Calculated properties

formula; space group; functional; result
RbAgPo; P63/mmc, No. 194; r2SCAN+rVV10; "electron mass (in the ab plane) 0.019 m_e; electron mass (along c) 0.34 m_e"
C10H10N8O6S; C2/c, No. 15; r2SCAN+rVV10; "electron mass (at 9° from [10−1]) 2.2 m_e; electron mass (along b) 3.7 m_e; electron mass (at 14° from [101]) 7.7 m_e"
SnGe2Se3; P21/m, No. 11; r2SCAN+rVV10; "electron mass (at 3° from the normal to the ab plane) 0.081 m_e; electron mass (along b) 0.14 m_e; electron mass (at 3° from a) 0.85 m_e"
K3TaS4; Pnma, No. 62; r2SCAN+rVV10; "electron mass (along a) 2.0 m_e; electron mass (along c) 2.7 m_e; electron mass (along b) 3.6 m_e"
RbFe(SO4)2; P-3, No. 147; r2SCAN+U; electron mass (in the ab plane) 7.2 m_e
KAuO2; Pmmm, No. 47; r²SCAN; "electron mass (along a) 0.53 m_e; electron mass (along c) 0.75 m_e; electron mass (along b) 3.4 m_e"
BaZnCm2S5; I4/mcm; r²SCAN; "electron mass (in the ab plane) 0.49 m_e; electron mass (along c) 1.5 m_e"
InHfSbO6; P-31c, No. 163; r²SCAN; "electron mass (in the ab plane) 0.32 m_e; electron mass (along c) 0.37 m_e"
CaPbTeO6; P312; r²SCAN; "electron mass (in the ab plane) 0.39 m_e; electron mass (along c) 0.57 m_e"
K2Na2HgSb2; R-3m; r2SCAN+rVV10; "electron mass (in the ab plane) 0.42 m_e; electron mass (along c) 0.28 m_e"
BaTiSe3; Cc, No. 9; r2SCAN+rVV10; "electron mass (at 15° from the normal to the ab plane) 0.38 m_e; electron mass (at 15° from a) 1.1 m_e; electron mass (along b) 1.6 m_e"
C8H14ClN3O4; P-1, No. 2; r2SCAN+rVV10; "electron mass (along a) 3.0 m_e; electron mass (at 6° from the normal to the ac plane) 41 m_e"
CsK2AlAs2; Ibam, No. 72; r2SCAN+rVV10; "electron mass (along a) 0.22 m_e; electron mass (along c) 0.24 m_e; electron mass (along b) 0.24 m_e"
CsMgZn3As2P; Pmm2, No. 25; r²SCAN; "electron mass (along b) 0.17 m_e; electron mass (along a) 0.20 m_e; electron mass (along c) 4.3 m_e"
ilmenite-type LiAsO3; R-3, No. 148; r²SCAN; "electron mass (in the ab plane) 0.49 m_e; electron mass (along c) 0.80 m_e"
AcZn2VN4; I-42m, No. 121; r²SCAN; "electron mass (in the ab plane) 1.5 m_e; electron mass (along c) 0.67 m_e"
IrPS; P21/c, No. 14; r²SCAN; "electron mass (at 3° from the normal to the bc plane) 0.29 m_e; electron mass (at 3° from c) 0.76 m_e; electron mass (along b) 1.3 m_e"
HgCdTe2; Pmn21; r2SCAN+rVV10; "electron mass (along a) 0.040 m_e; electron mass (along b) 0.044 m_e; electron mass (along c) 0.044 m_e"
Sr3La4O9; R3; r²SCAN; "electron mass (in the ab plane) 0.65 m_e; electron mass (along c) 0.69 m_e"
RbGd2Ag3Te5; Cmcm, No. 63; r2SCAN+rVV10; "electron mass (along a) 0.34 m_e; electron mass (along c) 7.0 m_e; electron mass (along b) 7.5 m_e"
C6H8N2O2S2; P21/c; r2SCAN+rVV10; "electron mass (along a) 3.6 m_e; electron mass (along b) 3.6 m_e"
C14H22N2Sn; Cmcm, No. 63; r2SCAN+rVV10; "electron mass (along a) 0.46 m_e; electron mass (along b) 3.6 m_e"
Y3ScSe6; R-3, No. 148; r2SCAN+rVV10; "electron mass (in the ab plane) 2.8 m_e; electron mass (along c) 1.5 m_e"
Sb2S3; P21/m, No. 11; r2SCAN+rVV10; "electron mass (at 21° from a) 0.32 m_e; electron mass (along b) 0.33 m_e; electron mass (at 21° from the normal to the ab plane) 0.39 m_e"